{"compound": "CrFe2ScN", "space_group": "P4/mmm", "method": "GGA-PBEsol", "lattice constant a [Å]": 3.790, "lattice constant c [Å]": 3.836, "density [g/cm³]": 6.712, "mean distance to the nearest neighbour [Å]": 2.056}